Computed values

Task: estimate the DD-RSH-CAM result for Pd on Sr's site in cubic SrTiO3 (space group Pm-3m).
Answer: upper limit of the stable charge-state range 2 e and lowest charge state that is stable -2 e

Q: What does DD-RSH-CAM give for Al on Zn's site in MgZnO2 (space group Pmc21) (an ordered alloy) (remark: a further charge may be stable; this method missed its lab check)?
A: The upper limit of the stable charge-state range is 1 e and the lowest charge state that is stable is 0.00 e.